crystal  symmetry  system  functional  remark  result
amorphous In-Zn mixed oxide with a molar In-to-Zn ratio of 1:3  -  Zn atom (bonded to 4 O; 3.74 Å from the defect) at interstitial H (charge +1; as a hydroxyl; nearest metals Zn at 2.3 Å, Zn at 2.5 Å, Zn at 2.5 Å, Zn at 2.5 Å and In at 2.6 Å)  r²SCAN  such values missed their lab check; a learned potential made the glass  zinc-67 quadrupolar coupling C_Q 13.5 MHz; electric-field-gradient (EFG) asymmetry η 0.82
Si(111)-2×2 with adatoms, otherwise clean  -  reaction I* + H* → HI(g) (recombinative desorption) at an adatom and the nearest rest atom (Si-I and Si-H), slab model with a 1.54 nm² lateral cell  RPBE//r²SCAN+rVV10  r2SCAN+rVV10 missed its lab check on barriers; no saddle was found  activation energy 2.26 eV
niobium disilicide (NbSi<sub>2</sub>)  P6<sub>2</sub>22  B<sub>i</sub>, energetically preferred site, B with 4 Si and 4 Nb neighbors  r²SCAN  -  B LVM energy (lowest of 3 modes, fixed host) 64 meV; second-lowest of the three local vibrational mode energies of B (host atoms fixed) 75 meV; highest vibrational mode energy ħω of B (host atoms fixed) 83 meV
6-atom Sn nanocluster on a single-layer 1T-HfS<sub>2</sub> nanosheet  -  minimum-energy configuration found, non-reacted with the surface  rev-vdW-DF2  the same calculation in r2SCAN+rVV10 missed its lab check; the program warned about an electronic state  per-atom atomisation energy of the adsorbed cluster into gas-phase atoms, leaving the clean slab 2.78 eV
aqueous oxidation of the Si-Si bond of SiH(OH)-SiH2 in the ring SiH(OH)(SiH2)5 (a cluster model of amorphous silicon) by HO2⁻  -  reactants plus 3 explicit H2O, etchant conc. 1 M, multistep oxidative route  r²SCAN-D4/SMD//B3LYP-D4  this method missed its lab check; the change with temperature is unreliable  log10 of the per-bond transition state theory rate in s⁻¹ at 80 °C in 1 M etchant 7.2
amorphous oxide with a metal composition of In:Ga:Zn = 3:2:1  -  Zn atom (bonded to 5 O; 2.46 Å from the defect) at interstitial H (charge +1; as a hydroxyl; nearest metals Ga at 2.2 Å, Ga at 2.4 Å, Zn at 2.5 Å, In at 3.0 Å and In at 3.0 Å)  HSE06 on r²SCAN geometries  such values missed their lab check; a learned potential made the glass  zinc-67 quadrupolar coupling C_Q -11.4 MHz
Ru(0001)/double-layer graphene coincidence interface containing Si  -  substitution at the most open Ru site, coverage one solute per 0.82 nm², 13:16 surface-cell coincidence, twist 13.9°, graphene strained -1%/-1%  r²SCAN+rVV10  not checked against measurements; an idealized interface, with no sites tried inside the graphene  segregation energy ΔE<sub>seg</sub> from a bulk Ru substitutional site (negative if bound) -1.12 eV
4H-silicon carbide  -  Vac<sub>C</sub>–Mg<sub>Si</sub>, 4H polytype, charge 0, on the C site with 4 Si at 1.88 to 1.90 Å and the Si site with 4 C at 1.88 to 1.89 Å, atom: Mg with 3 C at 2.08 to 2.10 Å, part of the defect  r²SCAN  the vacancy's electrons may be shared out unevenly  QTAIM atomic charge of Mg in the ground state 1.56 e
amorphous oxide with a metal composition of In:Ga:Zn = 1:1:2  -  Ga atom (with a share of the trapped electrons; neighbours O at 1.85, 1.90 and 1.92 Å; nearest metal Zn at 2.57 Å; 1.43 Å from the defect) at an O vacancy (charge 0; the missing O was bonded to 1 Ga and 3 Zn; nearest metals Ga at 1.4 Å, Zn at 1.7 Å, Zn at 1.7 Å, Zn at 2.3 Å and Zn at 3.3 Å)  HSE06 on r²SCAN geometries  such values missed their lab check; a learned potential made the glass  gallium-71 quadrupolar coupling C_Q -16.0 MHz; electric-field-gradient (EFG) asymmetry η 0.52
the reaction Si2Cl6* → SiCl2SiCl3* + Cl* on Ni/Si-terminated NiSi(111) precovered with 1.9 acac per nm²  -  1.54 nm² cell, acac: acetylacetonate  optB88-vdW//rev-vdW-DF2  the same calculation in rev-vdW-DF2 missed its lab check on clean surfaces' barriers; the clean surface's cell may differ in width  transition-state energy relative to that on the clean surface, both referenced to the gas phase 0.25 eV
aluminum (Al)  Fm-3m  kink in a close-packed, triangular-microfaceted step of type B bounding the (111) terrace, averaged over aluminum atoms having 7 neighbors within a 3.41 Å radius, from high-index (13 15 7) without reconstruction, 9.9 Å between kinks, terraces of width 8.2 Å  PBEsol  -  outward displacement from the bulk position normal to the vicinal surface -0.09 Å; average bond length change relative to bulk -1.6 %
gaseous Ta(NtBu)(NEt2)2  -  name: (tert-butylimido)bis(diethylamido)tantalum  binary-encounter-Bethe (BEB) theory on G0W0 levels//ωB97X-D3(BJ)  not checked against measurements  total electron ionization cross section at 50 eV 47.7 Å²; total electron ionization cross section at 70 eV 49.9 Å²; total electron ionization cross section at 100 eV 48.2 Å²; total electron ionization cross section at 200 eV 37.8 Å²; total electron ionization cross section at 500 eV 21.9 Å²; total electron ionization cross section at 1000 eV 13.2 Å²
rhombohedral perovskite lanthanum aluminate  -  Si<sub>Al</sub>–N<sub>O</sub>, lowest-energy configuration for each charge state  HSE06  rough, as the host's stress is far from linear; the supercell may bias an open shell's anisotropy; not checked against measurements  slope of defect formation energy vs. (001) biaxial tensile strain, charge state +1, Fermi level at VBM 56 meV/%; dE_f/dε for uniaxial stress ∥ [100] (ε > 0 in tension, q = +1, E<sub>F</sub> = E<sub>VBM</sub>, min. over orientations) -30 meV/%; upper limit over orientations of the formation energy vs. tensile strain slope, uniaxial stress along [100], charge +1, Fermi energy at the valence band edge 42 meV/%
β-ZrF<sub>4</sub>(100) with one additional formula unit of ZrF<sub>4</sub>  -  reaction Zr(CF3COO)3* + F* → ZrF(CF3COO)3(g) at the added Zr atom (originally bonded to 6 F), periodic surface cell, 1.54 nm² in area  HSE06-D3(BJ)//r²SCAN+rVV10  not checked against measurements  desorption energy (E<sub>des</sub>) of the etch product 3.15 eV
C_Se in the top Se plane paired with the nearest-site C_Se in the bottom plane of free-standing ML 2H-WSe<sub>2</sub>  -  -  HSE06  a lower bound, as the guest's own compounds aren't counted; not checked against measurements  zero-charge formation energy under tungsten-rich conditions, with carbon from graphite 4.44 eV; zero-charge formation energy under selenium-rich conditions, with carbon from graphite 6.38 eV
amorphous oxide with a metal composition of In:Ga:Zn = 5:1:3  -  O atom (bonded to 4 In; to 3 In and 1 Zn without the defect; 3.90 Å from the defect) at an O vacancy (charge +2; the missing O was bonded to 2 In and 2 Zn; nearest metals In at 2.1 Å, Zn at 2.4 Å, In at 2.5 Å, Zn at 2.7 Å and Zn at 2.9 Å)  LAK on r²SCAN geometries  such values missed their lab check; a learned potential made the glass; includes a lasting rearrangement of the glass  ¹⁷O C_Q 2.65 MHz